Computed values

Formula  Symmetry  System  Functional  Result
BiNb11Te16  Pm  -  r2SCAN meta-GGA  ρ 7.03 g cm⁻³; energy above the lowest-energy combination of other phases 70 meV per atom; cohesive energy per atom 4.37 eV/atom; N(EF) 0.45 per eV per atom
Cu5AuGe5BO18  P1  -  r²SCAN+U  calculated minimum direct band gap 1.76 eV
orthorhombic Y2W3O12(100) surface  -  -  r2SCAN meta-GGA  VBM depth below vacuum 8.17 eV
Zr3TaC4(100) surface  Pm-3m  -  the study of adsorption in HSE06+D4 (starting from r²SCAN's structures)  adsorption energy ΔE_H calculated with HSE06+D4 -0.52 eV
AlP  P63mc  -  r²SCAN+rVV10  equilibrium crystal shape (ECS) flatness 1; area-averaged γ of the equilibrium crystal shape (ECS) 1.22 J/m^2
ArHgXe34(0001) surface  P-6m2  -  r²SCAN+rVV10  surface energy σ 0.06 J/m^2
Zn3Ga2GeSe4S4  P-4  -  r²SCAN+rVV10  ρ 4.61 g cm⁻³; energy above the lowest-energy combination of other phases 32 meV per atom; cohesive energy per atom 3.46 eV/atom
Nb2Ni5Cu(112) surface  P4/mmm  ISPIN = 1  r2SCAN meta-GGA  surface energy σ 2.29 J/m^2